orthorhombic BaGd3O4N (space group No. 36)
functional: GGA-PBE
cell volume per atom: 16.5 A^3/atom

H2PO2Cl (space group P1)
functional: r²SCAN+D4
D_calc: 1.88 g cm⁻³

Li4Mn4NiAs4 (space group P4mm)
functional: r²SCAN
cell volume per atom: 16.8 A^3/atom

hexagonal rubidium lutetium magnesium selenide (RbLuMg3Se5) (space group No. 186)
functional: r²SCAN+rVV10
magnetization M: 0.00 μ_B/atom